{"compound": "barium titanium oxide (BaTiO3)", "space_group": "C222_1", "method": "DFT-r2SCAN", "remark": "signs depend on the cell's orientation", "nonlinear optical coefficient d14 [pm/V]": 1.20}
{"compound": "Ba3Lu4O9", "space_group": "R32", "method": "DFT-r2SCAN", "remark": "signs depend on the cell's orientation", "nonlinear optical coefficient d11 [pm/V]": -0.19}